Calculated properties

- Ca3FeN3 (P6_3/m): r2SCAN bulk modulus divided by modulus of rigidity 1.72, longitudinal sound velocity 6.77 km s⁻¹, sound velocity vT (shear mode) 3.87 km s⁻¹, average speed of sound 4.30 km s⁻¹, characteristic Debye temperature Θ 511 K, amorphous limit of the lattice thermal conductivity 1.3 W/m·K